| Crystal | Space group | Theory | Remark | Energy of mixing from Hf3ZrN and Hf3TiN in the Pm-3m structure [meV/atom] |
|---|---|---|---|---|
| Hf6ZrTiN2 | Fm-3m | WC | doubtful: it includes the strain energy of another functional's geometry | 7.816 |